Calculated properties

According to WC, monoclinic Ga2Al2PSb2As in C2, monoclinic has a mixing energy relative to Ga2Al2PAs3 and Ga2Al2PSb3 in the Fmm2 structure of 3.814 meV/atom.